Compound; System; Functional; Median heat-carrier MFP [nm]; κ-weighted median phonon speed [km/s]; Thermal-conductivity-weighted median phonon lifetime [ps]
rhombohedral Mn₅Al₈; temperature: 600 K; r2SCAN; 13; 3.7; 2.8